First-principles data

With PBEsol with a finer k-mesh on r²SCAN+rVV10 geometries, we obtain for ferroelectric orthorhombic (Pca2_1) HfO2(001) sandwiched between NiSi2(110) electrodes under short-circuit conditions (8 cation planes thick, fluorite-type NiSi2 strained to fit the film, abrupt single-domain model, polarization counted from cubic fluorite, polarized from bottom to top, with one O moved from the film's outermost layer into the electrode at the bottom interface, one per 79 Å², neutral cell) (remark: the same calculation in r2SCAN+rVV10 missed its lab check) an energy to move that O into the electrode of 2.57 eV.
With LDA on r²SCAN+rVV10 geometries, we obtain for the short-circuited TaC(111)/Pca2_1-Hf0.5Zr0.5O2(001)/TaC(111) heterostructure with each electrode terminated by its Ta plane (8 cation planes thick, ordered alloy, rock-salt TaC strained to fit the film, abrupt single-domain model, polarization counted from cubic fluorite, polarized from bottom to top, with one O moved from the film's outermost layer into the electrode at the top interface, one per 79 Å², neutral cell) (remark: the same calculation in r2SCAN+rVV10 missed its lab check; an electrode reconstructed; the defect may be spread over several sites) an energy to move that O into the electrode of 2.94 eV.